Simulation summary

compound	system	method	net magnetic moment [μB/atom]
CrPd₃Cu₃	(0001) film, slab thickness of about 11 Å, indexed in the ordered cell, Cr atoms nearest the surface replaced with V	r²SCAN	0.5